Simulation summary

1. manganese tetraboride (MnB$_{4}$) [P2$_{1}$/c, No. 14]: r2SCAN0 spin moment of Mn 1.01 μB
2. gadolinium monoarsenide (GdAs) [Fm$\bar{3}$m, No. 225], at the r2SCAN+rVV10 geometry: DFT-HSE06 computed band gap 0.00 eV